aqueous conversion of [Ga(C6H5N3)(OH)(H2O)4]²⁺ (octahedral, singlet, ligand bound by 1 ring N, protonated at ring N) to [Ga(C6H5N3)(OH)(H2O)3]²⁺ (trigonal bipyramidal, singlet, ligand bound by 1 ring N, protonated at ring N), balanced by liquid water; ligand, in any protonation state: benzotriazole / ωB97M-V/SMD//B3LYP-D4 with no outer waters (remark: not checked against measurements) / ΔG°(25 °C) 18.8 kJ/mol